Q: What does HISS give for LiCdAlTe3 [Cm]?
A: The calculated energy band gap is 2.54 eV.

Task: estimate the DFT (LDA) result for NbHfS4 [No. 187].
Answer: minimum optical phonon frequency ω_min at the Γ point (imaginary modes negative) 24.14 cm-1

Q: What does DFT-r2SCAN give for Sr2LaTaO6 [No. 148]?
A: The average ε∞ is 4.090, the orientationally averaged refractive index in the long-wavelength limit is 2.022 and the birefringence Δn (ne − no) is -0.025.

Q: What does DFT-HSE06 give for K2AuAgS2 [C2/m]?
A: The calculated minimum direct band gap is 2.464 eV.